First-principles data

Within G0W0@ωB97X-D3(BJ)//ωB97X-D3(BJ), gaseous Ti(NH2)4 (name: tetraamidotitanium) (remark: not checked against measurements) is found to have a binding energy of occupied level 7 (counted from the highest, with levels of like energy grouped) of 25.4 eV.